hexagonal Ba3FeN3 [P63/m, hexagonal], Cl_N defect, site fraction 1/12 by DFT-r2SCAN (remark: doubtful: it includes the strain energy of another functional's geometry) -> substitution energy -1.07 eV
GaB4P5 [Imm2], Ge substituting for B (site 1 of 2), 1 in 12 by r2SCAN+rVV10 -> substitution energy 2.15 eV
trigonal UCu2As2 [P-3m1, trigonal], Sn_As defect, site fraction 1/18 by DFT-PBEsol -> substitution energy 1.81 eV
orthorhombic distrontium stannate [Cmce, orthorhombic], Pb_Sr defect, site fraction 1/8 by SCAN+rVV10 (remark: doubtful: it includes the strain energy of another functional's geometry) -> substitution energy 4.39 eV
AgInSe2 [R-3m], Ru substituting for Ag, 1 in 13 by DFT-PBEsol -> substitution energy 0.26 eV
tetragonal germanium(IV) nitride [I41/amd, tetragonal], Fe_Ge defect (4-fold site), site fraction 1/12 by DFT-r2SCAN -> substitution energy 1.82 eV
rhombohedral Ta2RhC [R-3m, rhombohedral], substitutional vanadium on the Ta site, site fraction 1/14 by DFT-r2SCAN -> substitution energy 0.20 eV
monoclinic RhCuSe4 [P2/m, monoclinic], Mn_Cu defect, site fraction 1/4 by PET-OMat-S (machine-learned potential) -> substitution energy -0.45 eV
monoclinic Pt11Al5 [P2/m, monoclinic], Pd_Pt defect (site 1 of 7), site fraction 1/22 by DFT-HSE06 (remark: doubtful: it includes the strain energy of another functional's geometry) -> substitution energy 0.10 eV
cubic V6IrGa [Pm-3, cubic], Ge_Ga defect, site fraction 1/4 by rMS-RPBEl (remark: doubtful: it includes the strain energy of another functional's geometry) -> substitution energy -0.44 eV
cubic Ir2NiGa [Fm-3m, cubic], Co_Ir defect, site fraction 1/16 by DFT-PBEsol -> substitution energy 0.00 eV
monoclinic Al2S2ClBr [Cm, monoclinic], Se_S defect (site 2 of 2), site fraction 1/12 by r2SCAN+D3(BJ) -> substitution energy 0.53 eV